With DFT (r2SCAN), we obtain for YMn2GaC (space group Cmcm) an elastic constant C44 of 61.7 GPa, an elastic constant C55 of 86.2 GPa and an elastic constant C66 of 63.6 GPa.
With r2SCAN+U, we obtain for MgMo₂O₄ (space group Cm) an elastic constant C46 of -12.3 GPa.